PBEsol run on trigonal LaLi3As2 (P-3m1, no. 164) finished: computed minimum direct band gap = 0.781 eV
HSEsol run on GaAl2P3 (P3m1), at 0.5 GPa finished: computed minimum direct band gap = 2.975 eV
PET-OMat-S (machine-learned potential) run on tetragonal Li2Mg2SbBi (P4mm, no. 99) finished: formation energy per atom = -0.41 eV atom⁻¹
HSEsol run on TlLiCu2Br4 (I222) finished: computed minimum direct band gap = 3.644 eV, m_h* (harmonic average over directions) = 1.097 m_0, modulus of rigidity (Hill average) = 5.71 GPa, E_VRH = 15.17 GPa, Poisson's ratio (Hill) = 0.330, polycrystalline longitudinal sound velocity = 2.109 km/s